First-principles data

InAlSeTe (space group P3m1)
functional: rev-vdW-DF2
harmonic average of the effective mass of holes over crystal directions: 0.325 m_0

Cd2ZnSSe2 (space group I-4m2)
functional: DFT (PBEsol)
harmonic average of the effective mass of holes over crystal directions: 0.178 m_0